Si(110), with one H on each top Si atom, etch step F2(g) → F (on a further H) + F (on the site's own Si), with the surface's Si-Si (the named bond) and Si-H parted, which frees HF, with the surface's Si-Si formed (the first reaction of F2 near the Si-Si back bond of (*Si)(*SiH)2SiF), 1.25 nm² cell by r²SCAN+rVV10 → ΔZPE of reaction, from isolated reactants to product 0.08 eV
Ge(110):H (1 H per top Ge), etch step F2(g) → 2 F (together on the site's own Ge), with the surface's Ge-Ge and Ge-Ge parted, and Ge-Ge formed (the first reaction of F2 near the Ge-H end group's bond of (*Ge)(*GeH)2GeH), computational cell spanning 1.36 nm² in the surface plane by r²SCAN+rVV10 → ΔZPE of reaction, from isolated reactants to product 0.05 eV
amorphous SiBCN with 8% H (modelled as Si28B24N54C8H10), reaction Si-N + HBr → Si-Br + H-N of one molecule with one Si-N bond, at one 1.76 Å bond picked for a low transition state, with the attacked Si bonded to 4 N, and the leaving N to 1 H and 2 Si at angles of 123° and 123° to the bond by r²SCAN+rVV10 (remark: the glass is a bond-switching model; this glass's gap and easiest reactions may be those of defects; the molecule splits at another bond first; the attacked bond doesn't fully break) → ZPE correction to ΔE_rxn (relative to the separated gas molecule and glass) 0.17 eV
vitreous La2Si2O7, reaction La-O + HCl → La-Cl + H-O of one molecule with one La-O bond, one reaction site selected for a low transition state, bond length 2.41 Å, 7 O on the attacked La, 1 Si and 2 La on the leaving O, angles to that bond at O of 97° and 121° by r²SCAN+rVV10 (remark: a learned potential made the glass; other bonds change too; the molecule falls apart with no barrier; the attacked bond doesn't fully break) → ZPE correction to ΔE_rxn (relative to the separated gas molecule and glass) 0.15 eV
amorphous Na2Si2O5, reaction Na-O + HF → Na-F + H-O of one molecule with one Na-O bond, at one 2.2 Å bond picked for a low transition state and for a low product, with the attacked Na bonded to 3 O, and the leaving O to 1 Si and 2 Na at angles of 87° and 145° to the bond by r²SCAN+rVV10 (remark: a learned potential made the glass; other bonds change too; the molecule falls apart with no barrier) → ZPE correction to ΔE_rxn (relative to the separated gas molecule and glass) 0.07 eV
clean InP(110), etch step (*P)2(*PF)InF → the surface without it + InF(g) (InF leaving; once the site has reacted with 1 F2), simulation cell with a 1.47 nm² cross-section parallel to the surface by r²SCAN+rVV10 → ZPE correction to the reaction energy toward the non-interacting products -0.06 eV
vitreous CaMgSi2O6, reaction Mg-O + HF → Mg-F + H-O of one molecule with one Mg-O bond, at one 1.91 Å bond picked for a low product, with the attacked Mg bonded to 5 O, and the leaving O to 1 Si, 1 Mg and 1 Ca at angles of 98° and 123° to the bond by r²SCAN+rVV10 (remark: a learned potential made the glass; other bonds change too; the molecule falls apart with no barrier; the attacked bond doesn't fully break) → ZPE correction to ΔE_rxn (relative to the separated gas molecule and glass) 0.11 eV
otherwise clean Ge(001)-(2×1) surface, reaction I* + H* → HI(g) (recombinative desorption) at facing atoms of two dimer rows (Ge-I and Sn-H), cell cross-section 2.56 nm² parallel to the surface by r²SCAN+rVV10 → difference in zero-point energy between the separated products and the reactant state (products minus reactant) -0.05 eV
vitreous Al3O3N, reaction Al-N + HCl → Al-Cl + H-N of one molecule with one Al-N bond, one representative site: d(Al–N) = 1.97 Å, attacked Al neighbors 3 O + 2 N, leaving N neighbors 4 Al, ∠Al–N–Al = 88°, 98°, 124° from this bond by r²SCAN+rVV10 (remark: a learned potential made the glass; other bonds change too; the molecule falls apart with no barrier) → ZPE correction to ΔE_rxn (relative to the separated gas molecule and glass) 0.18 eV
H-terminated Si0.5Ge0.5(100)-(2×1) with one H per dimer atom, etch step (*Ge)(*Si)SiH2 → the surface without it + SiH2(g) (SiH2 leaving; once the site has reacted with 1 H2), at the Si that starts bonded to H at 1.49, H at 1.49, Si at 2.35 and Ge at 2.39 Å, whose 2.39 Å bond breaks, whose 2.35 Å bond breaks, 1.22 nm² cell by r²SCAN+rVV10 (remark: one random arrangement of the alloy) → zero point correction to the reaction energy (separated products) -0.19 eV
vitreous HfAl2O5, reaction Hf-O + HBr → Hf-Br + H-O of one molecule with one Hf-O bond, at one 2.11 Å bond of the attacked HfO7 unit, selected for low transition-state energy, the leaving O bound to 3 Hf and 1 Al at 93°, 105° and 150° from the bond by r²SCAN+rVV10 (remark: a learned potential made the glass; other bonds change too; the molecule falls apart with no barrier; the attacked bond doesn't fully break) → ZPE correction to ΔE_rxn (relative to the separated gas molecule and glass) 0.18 eV
(100) surface of LiF, ligand transfer F* + Al(NMe2)3 → NMe2* + AlF(NMe2)2, which hands NMe2 to a top Li atom (originally bonded to 5 F), simulation cell with a 1.18 nm² cross-section parallel to the surface by r²SCAN+rVV10 (remark: a surface atom is also pulled from its site; the product has a lower form) → zero-point vibrational energy correction to the overall reaction energy, separated reactants to separated products 0.03 eV
Ti(0001) with 0.8×10¹⁴ Br/cm² on its terrace, etch step *TiBr + *Br → TiBr2(g) (the Ti is an adatom, and takes Br from the terrace), simulation cell with a 1.19 nm² cross-section parallel to the surface by r²SCAN+rVV10 (remark: other bonds change too; r2SCAN+rVV10's magnetism here may be an artefact; the open-shell product is less sure) → ZPE correction to the reaction energy toward the non-interacting products -0.04 eV
vitreous GeO2, reaction Ge-O + NH3 → Ge-NH2 + H-O of one molecule with one Ge-O bond, for cleavage of one 1.75 Å bond selected for a low transition-state energy, where the attacked Ge has 4 O neighbors and the departing O has 2 Ge neighbors, with an Ge–O–Ge angle of 160° by r²SCAN+rVV10 (remark: a learned potential made the glass; the product is barely a minimum) → ZPE correction to ΔE_rxn (relative to the separated gas molecule and glass) 0.08 eV
amorphous Y2Si2O7, reaction Si-O + NH3 → Si-NH2 + H-O of one molecule with one Si-O bond, at one 1.61 Å bond picked for a low transition state, with the attacked Si bonded to 4 O, and the leaving O to 1 Si and 2 Y at angles of 120° and 130° to the bond by r²SCAN+rVV10 (remark: a learned potential made the glass; other bonds change too; the attacked bond doesn't fully break) → ZPE correction to ΔE_rxn (relative to the separated gas molecule and glass) 0.13 eV
vitreous In2O3, reaction In-O + HCl → In-Cl + H-O of one molecule with one In-O bond, one site picked for a low TS, d(In–O) = 2.33 Å, CN(attacked In) = 6 O, CN(leaving O) = 4 In, ∠In–O–In = 105°, 120°, 134° to the bond by r²SCAN+rVV10 (remark: a learned potential made the glass; other bonds change too; the molecule falls apart with no barrier; includes a lasting rearrangement of the glass) → ZPE correction to ΔE_rxn (relative to the separated gas molecule and glass) 0.18 eV
Ru(10-10) with 1.1×10¹⁴ F/cm² on its terrace, etch step *Ru + *F → RuF(g) (the Ru is an adatom, and takes F from the terrace), simulation cell with a 0.92 nm² cross-section parallel to the surface by r²SCAN+rVV10 (remark: r2SCAN+rVV10's magnetism here may be an artefact; the open-shell product is less sure) → ZPE correction to the reaction energy toward the non-interacting products -0.04 eV
amorphous La2Hf2O7, reaction La-O + HCl → La-Cl + H-O of one molecule with one La-O bond, at one 2.55 Å bond picked as typical, with the attacked La bonded to 8 O, and the leaving O to 2 Hf and 2 La at angles of 95°, 99° and 129° to the bond by r²SCAN+rVV10 (remark: a learned potential made the glass; other bonds change too; the molecule falls apart with no barrier; the attacked bond doesn't fully break) → ZPE correction to ΔE_rxn (relative to the separated gas molecule and glass) 0.15 eV
otherwise H-covered 4H-SiC(11-20), reaction N2(g) → N2* (addition to dangling bonds; one N atom bonds to each site) at two top atoms that face each other across a trough (bare Si and bare C), cell cross-section 1.07 nm² parallel to the surface by r²SCAN+rVV10 → ΔZPE of reaction (separated reactants → product) 0.09 eV
vitreous Ta2O5, reaction Ta-O + HCl → Ta-Cl + H-O of one molecule with one Ta-O bond, representative scissile bond of 1.9 Å, attacked Ta center 6-fold coordinated by O, departing O 2-fold by Ta with a bond angle of 141° by r²SCAN+rVV10 (remark: a learned potential made the glass; other bonds change too; the molecule splits at another bond first; the attacked bond doesn't fully break) → ZPE correction to ΔE_rxn (relative to the separated gas molecule and glass) 0.17 eV
fluorinated β-Ga2O3(010) with 11.6 F/nm², ligand transfer F* + SiF3Cl → Cl* + SiF4, which hands Cl to a top Ga atom (originally bonded to 3 F and 2 O), simulation cell with a 1.37 nm² cross-section parallel to the surface by r²SCAN+rVV10 (remark: the ligand ends on another atom; the surface is metastable, as it has a lower form) → zero-point vibrational energy correction to the overall reaction energy, separated reactants to separated products 0.01 eV
OH-terminated a-SiO2, 4.1 OH/nm², etch step (*O)2SiF2 + HF(g) + NH3(g) → (*O)SiF3 + *OH + NH3(g) (HF breaking the Si-O back bond, with NH3 as the proton's relay), site with one Si atom initially bonded to two F (1.58, 1.58 Å) and two O (1.59, 1.61 Å), 1.45 nm² surface cell by r²SCAN+rVV10 (remark: one patch of a glass that a learned potential made; one site of one small amorphous model; the reference surface relaxed to a lower form; the surface is metastable, as it has a lower form) → zero-point vibrational energy correction to the overall reaction energy, separated reactants to separated products 0.09 eV
clean GaN(11-20), reaction Si2H6(g) → SiH3* + SiH3* (dissociative adsorption; SiH3 goes to the N atom and SiH3 to the Ga atom) at two bonded surface atoms (bare Ga and bare N), 1.14 nm² cell by r²SCAN+rVV10 → ΔZPE of reaction from the separated reactants to the product 0.06 eV
vitreous MgSiO3, reaction Si-O + HCl → Si-Cl + H-O of one molecule with one Si-O bond, single site picked for low TS energy, d(Si–O) = 1.63 Å, attacked Si coordination 4 O, leaving O coordination 1 Si + 2 Mg, angles to the bond at that O = 113°, 127° by r²SCAN+rVV10 (remark: a learned potential made the glass; other bonds change too; the molecule falls apart with no barrier; the attacked bond doesn't fully break) → ZPE correction to ΔE_rxn (relative to the separated gas molecule and glass) 0.16 eV